crystal; case; method; remark; ΔE_init(Ga 2p) relative to the mean binding energy inside defect-free GaN [eV]; core-hole screening term in the gallium 2p photoemission shift from the mean line inside the GaN before the defect is introduced [eV]
epitaxial Al0.25Ga0.75N on GaN(0001) with no misfit strain relaxation; "Ga atom (bonded to 3 N at 1.95 to 2.00 Å; 1.9 Å from the defect's centre; 0.9 Å into the GaN from the interface at the Ga face (0001) of GaN) at an N vacancy (charge 0; spin moment 1 μB; 1.6 Å into the GaN from the interface at the Ga face (0001) of GaN) in a stack"; PBEsol ΔSCF on HSE06 geometries; "atoms' shifts narrowly missed their lab check; one small model of the interface; the alloy is an ordered stand-in"; 0.39; -0.55